Calculated properties

thermal ALD of Ir on Ir(100) from Ir(acac)(CO)2, then N2H4, doses: 10 Pa for 2 s then 100 Pa for 10 s, with 5 s purges, acac: acetylacetonate
functional: a mean-field microkinetic model on RPBE//rev-vdW-DF2 (worse than guessing on published processes)
remark: this model missed its lab check; the model has no sink for the precursor's carbon, so any that stays limits growth; self-limited growth
net Ir growth per cycle at 400 °C: 1.7 atoms/nm²